Calculated properties

r²SCAN+SOC gives monoclinic Au1 Ga2 Mg4 Pt3 in C2, #5 ((001) in-plane biaxial strain of +2%) a volume of 18 Å³ per atom.

PET-OMat-S (machine-learned potential) gives Fe2Co in Fd-3m a formation energy of 0.2 eV per atom.

DFT-r2SCAN predicts that rhombohedral Pd1 Se1 Sr2 in R-3m, #166 has a formation energy of -1.4 eV per atom.

DFT-r2SCAN gives trigonal Fe1 V2 in P-3m1, #164 (at 7.5 GPa) a lowest optical phonon at the zone centre (negative if imaginary) of 259.4 cm⁻¹.

HISS predicts that tetragonal ordered Hf0.8Zr0.2 in I4/m, #87 has a lowest optical phonon at the zone centre (negative if imaginary) of 80.22 cm⁻¹.

DFT-HSE06 predicts that VRh2Ag in Ama2 has a volume of 14 Å³ per atom.

DFT-PBEsol predicts that cubic F4 K3 Tl1 in Pm-3m, #221 has a bulk modulus of 35 GPa.

DFT-PBEsol predicts that Pb2SnSe2Te in P-3m1 (remark: without LO-TO splitting) has a highest zone-center phonon frequency of 141 cm⁻¹.

DFT-HSE06 predicts that Na2BaSrAs2 in P-4m2 has a lowest optical phonon at the zone centre (negative if imaginary) of 60.60 cm⁻¹.

DFT-PBEsol predicts that trigonal C1 Ga1 Ta1 Zr1 in P-3m1, #164 has a density of states within about 0.2 eV of the Fermi level of 0.287 states/eV per atom, a shear modulus (Hill average) of 112.1 GPa, a Young's modulus (Hill average) of 275.5 GPa, an elastic constant C11 of 319.8 GPa, an elastic constant C12 of 91.06 GPa and an elastic constant C13 of 107.0 GPa.

PET-MAD-S 1.6 (machine-learned potential) gives monoclinic Hf1 K2 Se4 Sn1 in P2/m, #10 (+3.38% [100]/[010] shear strain) (remark: without LO-TO splitting) a highest zone-center phonon frequency of 190 cm⁻¹.

r²SCAN+D3(BJ) predicts that triclinic Ag1 Cd1 Cu1 S2 Se2 Sn1 in P1, #1 has a volume of 24 Å³ per atom.

DFT-r2SCAN gives cubic Cu3 In1 in Pm-3m, #221 (remark: without LO-TO splitting) a highest zone-center phonon frequency of 209 cm⁻¹.

SevenNet-0+D3(BJ) (machine-learned potential) gives cubic As1 Li1 Ru1 Zr1 in F-43m, #216 a lowest optical phonon at the zone centre (negative if imaginary) of 94.69 cm⁻¹.

DFT-PBEsol predicts that In3GaS4 in Pm (remark: doubtful) has a lattice constant a of 4.420 Å.

WC gives tetragonal Co1 Hf1 Mo1 Ti1 in P4mm, #99 a net magnetic moment of 0.1 μB per atom.

DFT-r2SCAN predicts that cubic Mg1 P1 Zr3 in Pm-3m, #221 has a formation energy of -0.4 eV per atom.

DFT-HSE06 gives MgY2Zn in Fm-3m a density of states within about 0.2 eV of the Fermi level of 0.814 states/eV per atom, a mean Fermi velocity of 3.431 10⁵ m/s, a shear modulus (Hill average) of 26.94 GPa, a Young's modulus (Hill average) of 68.58 GPa, an elastic constant C11 of 66.14 GPa and an elastic constant C12 of 42.32 GPa.

DFT-HSE06 predicts that CsInO2 in R-3m has a theoretical band gap of 3.6 eV.

DFT (LDA) gives tetragonal ordered ZrIn0.5Al0.5 in P4/mmm, #123 ((100) in-plane biaxial strain of -0.5%) a density of states within about 0.2 eV of the Fermi level of 0.710 states/eV per atom, a mean Fermi velocity of 3.930 10⁵ m/s, an energy relative to the unstrained cell of 0.560 meV/atom and a mean in-plane stress, positive in tension of -0.988 GPa.

PET-OMAD-S (machine-learned potential) predicts that NbAl in P21/m (remark: without LO-TO splitting) has a highest zone-center phonon frequency of 373 cm⁻¹.

SCAN+rVV10 predicts that rhombohedral Ga2 Ge1 Se2 Sn1 in R3m, #160 has a formation energy of -0.3 eV per atom.

DFT-HSE06 predicts that orthorhombic Bi1 Fr2 P2 in Fmmm, #69 has a theoretical band gap of 0.7 eV.

DFT-PBEsol predicts that Ga3P3Te4Se2 in P-1 (remark: without LO-TO splitting) has a highest zone-center phonon frequency of 223 cm⁻¹.